DFT results

[hybrid DFT (HSE06)] YN in P6_3/mmc: formation energy = -1.60 eV/atom; vs measured: YN (cubic, Fm-3m): formation enthalpy = -299.2 kJ/mol (298 K)
[DFT (r2SCAN)] Ti4SiN3 in P6_3/mmc, (10-11) facet: E_surf = 1.93 J/m^2
[G0W0@r²SCAN, with spin-orbit coupling where it matters, at 300 K] Sc2S3 in Fddd: G0W0 hole density-of-states effective mass = 1.23 mₑ
[r²SCAN+DMFT at 600 K with no U on the anions, paramagnetic, from the conductivity under 0.5 eV] ZrMoN2 in Pnma: DMFT plasma frequency from the optical conductivity below 0.5 eV = 3.79 eV